compound & symmetry & system & method & net spin on the atom (in its Voronoi cell) [electrons] \\
\hline
monoclinic hafnia & - & defect pair of silicon replacing hafnium and the nitrogen interstitial (Si_Hf–N_i), charge +2, spin 1/2, about C1 symmetry, nucleus: Hf with 7 O at 2.01 to 2.31 Å, 3.18 Å from the atom with the most spin & DD-PBE0 on HSE06 geometries & 0.012 \\
4H-silicon carbide & P63mc, hexagonal & defect pair of a carbon antisite on the silicon site and nitrogen replacing carbon (C_Si–N_C), 4H polytype, charge 0, spin 1/2, on the hexagonal site of C and the quasi-cubic site of Si, about Cs symmetry, nucleus: C with 1 C at 1.57 Å and 3 Si at 1.90 to 1.95 Å, 1.57 Å from the atom with the most spin, mean of 2 alike & r2SCAN on HSE06 geometries & 0.012 \\